{"formula": "potassium chloroaurate (KAuCl₄)", "sg": "I4/mcm", "xc": "DFT-LDA", "single-crystal elastic constant C33 [GPa]": 29.89, "single-crystal elastic constant C44 [GPa]": 0.68}
{"formula": "SnGe₄SeTe₄", "sg": "Cm", "case": "neutral Sn on the Ge site (SnGe) (site 1 of 4), periodic cell with 30 atoms", "xc": "r²SCAN", "calculated largest spacing between adjacent energy levels near the Fermi level [eV]": 0.635, "calculated electronic gap between occupied and empty levels [eV]": 0.635}
{"formula": "NiSi", "sg": "Pmmn", "case": "Ge substituting for Si, 1 in 16", "xc": "DFT-LDA", "remark": "doubtful: it includes the strain energy of another functional's geometry", "substitution energy [eV]": 0.73}
{"formula": "Nb2MoSi6", "sg": "C222", "case": "neutral Si vacancy (next to 3 Mo, 2 Nb and 9 Si), 36-atom cell, from the pure elements", "xc": "optB88-vdW", "remark": "doubtful: it includes the strain energy of another functional's geometry", "formation energy E_f [eV]": 1.56}